DFT results

cubic ScN(100) deposited on monoclinic ScTaO4(010) by r2SCAN+rVV10 with HSE06 band edges → ΔEv (ScN relative to ScTaO4) 3.65 eV, ΔEc (ScN relative to ScTaO4) -1.22 eV
Sb on Ge(001) by r²SCAN → interface energy E_int 0.453 J/m^2
Ta2ZrC2 (space group Immm, orthorhombic) by r2SCAN+rVV10 → adhesion energy per unit area on Cu(111) calculated with r2SCAN+rVV10 3.67 J/m^2, r2SCAN+rVV10 wetting ratio with Cu(111) 0.99
cubic BaF2(110) grown on orthorhombic GaO2H(100) by r2SCAN+rVV10 → W_sep 0.440 J/m^2, shortest interatomic distance across the interface 2.70 Å, interface dipole barrier -0.689 eV
hexagonal CdS(10-10) deposited on cubic BaZrO3(100) by r2SCAN+rVV10 with HSE06 band edges → ΔEv (CdS relative to BaZrO3) 0.629 eV, ΔEc (CdS relative to BaZrO3) -1.86 eV
hexagonal BeO(10-10) deposited on orthorhombic GeSe(100) by r2SCAN+rVV10 with HSE06 band edges → ΔEv (BeO relative to GeSe) -3.38 eV, ΔEc (BeO relative to GeSe) 4.88 eV
Li4Re2O9 (space group P-3c1), partner: Ag(111) by r2SCAN+rVV10 → adhesion energy per unit area on Ag(111) calculated with r2SCAN+rVV10 0.84 J/m^2, r2SCAN+rVV10 wetting ratio with Ag(111) 0.36, γ_int with Ag(111) (r²SCAN+rVV10) 0.91 J/m^2
In0.125Ga0.875As/Al0.625Ga0.375As interface on a (001) GaAs substrate by HSE06 + spin-orbit coupling → ΔEc (Al0.625Ga0.375As relative to In0.125Ga0.875As) 0.454 eV, ΔEv (In0.125Ga0.875As relative to Al0.625Ga0.375As) 0.412 eV, computed band gap Eg of In0.125Ga0.875As 1.09 eV, computed band gap Eg of Al0.625Ga0.375As 1.95 eV